According to r2SCAN+rVV10, KTlO (C2/m, monoclinic) (remark: without LO-TO splitting) has a highest zone-center phonon frequency of 376 cm⁻¹. At the G₀W₀@r2SCAN (with r2SCAN's spin-orbit coupling added) level, Sr3OI3Br (P-1, triclinic) shows a calculated least direct gap by G0W0 with spin-orbit coupling of 5.41 eV and a calculated excess of the least direct gap over the band gap by G0W0 with spin-orbit coupling of 0.00 eV. According to r²SCAN, Ga(NH2)I2 (P212121, orthorhombic) has a density of 3.65 g/cm³, an energy above competing phases of -46 meV/atom and a cohesive energy of 3.06 eV/atom. According to HSE06, Rb2Ge2Si2O7 (R-3m, rhombohedral) has a calculated least direct gap of 5.02 eV. According to a calculation of effective masses (r2SCAN on HSE06's structure, without spin-orbit coupling), CsYZnTe3 (Cmcm, orthorhombic) has an electron mass in the lightest direction of 0.24 mₑ, an electron mass in the heaviest direction of 3.43 mₑ, a density-of-states mass of the electrons of 0.79 mₑ, an electrons' distance to the next band at their edge of 0.45 eV, an electrons' least distance to the next band, among the states near their edge of 0.28 eV and a mean hole mass of 0.51 mₑ. At the r2SCAN+D4 level, Cu2ZrBr6 (R-3, rhombohedral) shows a volume of 27 Å³ per atom. At the r²SCAN level, ScNb2As (Cmcm) shows a density of 6.91 g/cm³, an energy above competing phases of 49 meV/atom and a states at Fermi level of 0.64 per eV per atom. According to r²SCAN, CuSi2P3 (Cc, monoclinic) has a formation energy of -0.3 eV per atom.